[r2SCAN+rVV10] Cs2Ge3I8 in C2/m, No. 12: E_f = -0.72 eV/atom
[DFT (r2SCAN)] GaSnIrS2 in Cm, 193Ir Mössbauer spectrum: Ir isomer shift δ (vs. Ir metal) = -0.73 mm/s
[r2SCAN shifted to the HSE06 gap] β-TlReO4: refractive index at 589 nm for light polarized along b = 2.09, n(589 nm) at 38° from c = 2.11, refractive index at 589 nm for light polarized at 39° to a = 2.13
[DFT (r2SCAN)] La6Zn5Sb in Cmmm, No. 65: bare conduction-electron plasma energy Ep = 2.38 eV, lowest bare plasma energy over all polarisations = 2.23 eV, energy of the lowest plasmon mode = 12.12 eV, plasmonic quality factor −ε1/ε2 at 633 nm = 0.38, solar absorptance of an opaque sample = 40 %, T_vis of a 10 nm film = 26 %
[r2SCAN+rVV10] WTe2 in C2/m, No. 12: bulk modulus = 42 GPa
[r2SCAN+rVV10] Cs2CuBr7 in I4/mmm, No. 139: K/G = 2.13, speed of longitudinal sound waves = 2.50 km/s, transverse elastic wave velocity vt = 1.34 km/s, Debye sound velocity vD = 1.50 km/s, Debye temperature θD = 138 K, κ_min = 0.28 W/(m K)
[DFT (r2SCAN)] CoCr2Se3S in Cm: E_f = -0.72 eV/atom
[DFT (r2SCAN)] MnPt15Zn4 in P4/mmm, No. 123: mean atomic volume = 14.8 Å^3/atom
[r2SCAN+rVV10] C18H32O22Y2 in P-1, No. 2: energy above the convex hull = 125 meV per atom, atomisation energy per atom = 4.79 eV/atom, D_calc = 1.83 g/cm^3
[DFT (r2SCAN)] K6AuH2F3 in C2/m, No. 12: energy above the convex hull = 70 meV per atom, atomisation energy per atom = 2.87 eV/atom, D_calc = 2.95 g/cm^3, heat of formation with spin-orbit effects included = -1.536 eV/atom
[DFT (r2SCAN)] NaAlSi in P4/nmm, No. 129: mean ε2 over 800–2500 nm (interband only, no Drude term) = 2.1
[DFT (r2SCAN)] ScCoSn3 in Cmmm: ε2^inter(0.5 eV) = 22, ε2^inter(0.75 eV) = 12, ε2^inter(1 eV) = 13, ε2^inter(1.25 eV) = 18, ε2^inter(1.5 eV) = 23, ε2^inter(2 eV) = 23